Computed values

Compound  Symmetry  Theory  Magnetic moment [μB per atom]
AgBrF3  P1  r²SCAN+rVV10  0.00